Calculated properties

## ordered Sn₀.₅Ge₁.₅C (Cm, monoclinic)
PBEsol+SOC results
computed band gap: 0.00 eV

## BiLaCs₂Se₄ (P2/m, monoclinic)
PBEsol results
computed band gap: 1.69 eV

## Mo2IrZn (P4/mmm)
PBEsol results
computed band gap: 0.00 eV

## ordered In₀.₅Sc₀.₅BN₂ (I-42m, tetragonal), cell parameters taken from InGaB₂N₄
LDA results
computed band gap: 1.91 eV

## Zr₄Si₂CN (P-3m1, trigonal), (0001) plane strained biaxially by -2.25%, remaining dimensions unchanged
MS0 results
computed band gap: 0.00 eV

## Sb₂STeSe (P2/m, monoclinic)
r²SCAN+D4 results
remark: doubtful: the gap is so narrow that the bands may be crossed or inverted
computed band gap: 0.11 eV

## Mg₃Ca (P6₃/mmc, hexagonal)
HSE06 results
computed band gap: 0.00 eV

## ordered In₀.₂₅Al₀.₇₅P₀.₂₅As₀.₇₅ (Pmm2, orthorhombic), uniaxial strain ∥ [010]: -2%
PBEsol results
computed band gap: 1.01 eV